First-principles data

[r²SCAN] WNi6Al (P4/mmm, No. 123): calculated density = 10.35 g/cc, decomposition energy (negative if stable) = 17 meV/atom, cohesive energy = 5.16 eV per atom, density of states at the Fermi level = 0.78 per eV per atom
[r²SCAN] NaGe2N3 (Cmc2_1, No. 36): calculated density = 4.78 g/cc, cohesive energy = 4.21 eV per atom